{"formula": "CaAg2Si2", "sg": "Fmmm", "xc": "HISS", "DOS within ~0.4 eV of EF [states/eV per atom]": 0.231}
{"formula": "CuNiO2", "case": "(100) surface slab, slab thickness of about 7 Å, indexed in the ordered cell, Cu atoms nearest the surface replaced with Li", "xc": "r2SCAN", "remark": "doubtful", "work function [eV]": 4.80}